We ran r2SCAN+rVV10//rev-vdW-DF2 on the elementary step HCHO* → CH2* + O* over Mo(110) in the presence of 1.7 adsorbed PhEt molecules per nm² (1.75 nm² cell, PhEt: ethylbenzene) (remark: the same calculation in rev-vdW-DF2 missed its lab check on clean surfaces' barriers; the search may have missed a lower arrangement of the layer; any barrier to entering the layer is left out) and found that its energy of the transition state relative to the gas-phase reactant is -2.19 eV. When Ir(CH2CHCH2)3(a) → Ir(CH2CHCH2)2(CH2CHCH)(a) + H(a) on the Ir(211) surface with a preadsorbed hydrogen density of 5.5 atoms/nm² (1.82 nm² cell) is calculated with rev-vdW-DF2 (remark: this method missed its lab check on clean surfaces' barriers; the barrier may be too high, as the path starts above the reactants' lowest state; any barrier to entering the layer is left out), the energy of the transition state relative to the gas-phase reactant is -3.02 eV.